First-principles data

Formula & Case & Theory & Remark & Result \\
\hline
In-Ga-O in the amorphous phase (In:Ga at. ratio 1:2) & O atom (bonded to 1 In and 2 Ga; 2.91 Å from the defect) at interstitial H (charge -1; as a hydroxyl; nearest metals Ga at 2.5 Å, Ga at 2.6 Å, In at 2.8 Å, In at 3.0 Å and In at 3.1 Å) & DFT-r2SCAN & such values missed their lab check; a learned potential made the glass; metals trap two of the electrons, and in HSE06 such forms are almost never as stable as charge +1; includes a lasting rearrangement of the glass & ¹⁷O quadrupolar coupling constant C_Q 5.56 MHz; quadrupolar asymmetry 0.80 \\
amorphous In-Zn oxide (In:Zn = 1:3) & O atom (bonded to 1 In and 3 Zn; 3.49 Å from the defect) at an O vacancy (charge +2; the missing O was bonded to 1 In and 3 Zn; nearest metals Zn at 2.4 Å, In at 2.4 Å, Zn at 2.5 Å, Zn at 2.7 Å and Zn at 2.9 Å) & HSE06 on r2SCAN geometries & such values missed their lab check; a learned potential made the glass & ¹⁷O quadrupolar coupling constant C_Q 4.52 MHz \\